DFT results

Q: What does one-shot HSE06 on r2SCAN+rVV10 orbitals and geometries give for an unsupported 8-cation-layer Hf0.5Zr0.5O2 (110) slab cleaved from the monoclinic P21/c phase (alternating planes of hafnium and zirconium, uptake of 1 NH3 per 38 Å² cell on each face) (remark: not checked against measurements; sensitive to the arrangement of H; the k-mesh can miss a band edge)?
A: The electron affinity from the bulk band edge for the surface with the higher vacuum level is 0.17 eV and the E_ea relative to the bulk conduction-band edge (face with the lower vacuum energy) is 0.00 eV.

Task: estimate the one-shot HSE06 on r2SCAN+rVV10 orbitals and geometries result for a free-standing (111) film of 3 cation layers cut from polar orthorhombic (Pca21) ZrO2 (polar axis c, with 4 H2O taken up on each face and 1 × (H⁺ taken off on the positive face and H⁺ added on the negative face) per 46 Å² cell) (remark: not checked against measurements; some molecules are loosely bound and turn easily; sensitive to the arrangement of H; the k-mesh can miss a band edge).
Answer: electron affinity of the positive polar surface 1.32 eV and electron affinity of the negative polar surface 0.60 eV